Calculated properties

r²SCAN+rVV10 gives Ca5MgSSe5 [Cm, monoclinic] (remark: doubtful: it includes the strain energy of another functional's geometry) a formation energy of -2.20 eV per atom.
PET-OMat-S (machine-learned potential) gives SrPdSn3 [I4mm, tetragonal] a formation energy of -0.58 eV per atom.